Calculated properties

Task: estimate the rev-vdW-DF2//r2SCAN+rVV10 result for the reaction O-MoOCl3* + H2S → O-MoOCl2(SH)* + HCl (co-reactant's ligand exchange; following O-H* + MoOCl4 → O-MoOCl3* + HCl; the grafted Mo is bonded to one O of the surface) on α-cristobalite SiO2(101) surface with a single-silanol density of 4.9 nm⁻² (A = 1.63 nm² per surface cell) (remark: not checked against measurements).
Answer: adsorption energy of the reactant before it reacts (negative values mean binding) -0.45 eV, reaction energy with both reactants and products at infinite separation 0.22 eV, ΔE_rxn from the separated reactants to the separated products, at the most favourable site found 0.17 eV, energy of the adsorbed products relative to the separated reactants, before desorption -0.07 eV and desorption energy of the gas-phase product 0.29 eV

Q: What does rev-vdW-DF2//r2SCAN+rVV10 give for the etch step Cl2(g) → Cl (held as an anion, near the surface but with no covalent bond to it) + Cl (on the site's own Si and its neighbour Si), with the surface's Si-Si (the named bond) parted (the first reaction of Cl2 near the Si-Si dimer bond of (*Si)2(*SiCl)SiCl) on mono-Cl-terminated Si(100)-(2×1) (one Cl bonded to each dimer atom) (surface area of 1.18 nm² per cell) (remark: not checked against measurements)?
A: The ΔE_ads before reaction (negative if bound) is -0.16 eV and the ΔE_rxn (separated reactants → product) is -0.22 eV.